Computed values

Q: What does perturbation theory (r²SCAN) give for Sn3As3P (space group I213) (temperature: 900, bands: hse06, carriers: holes, doping: 19)?
A: The electronic permittivity, as AMSET was given it is 14.3.

Task: estimate the r²SCAN result for IrAlSi (space group Aea2).
Answer: energy of formation -0.83 eV per atom

Task: estimate the r²SCAN result for Cr3TcBe (space group R3m).
Answer: volume 12.2 Å³ per atom

Task: estimate the r²SCAN+rVV10 result for the (1 0 1) face of Na4CaBi2 (space group I-42d) (remark: perhaps lowered by a distortion).
Answer: surface energy 0.35 J/m²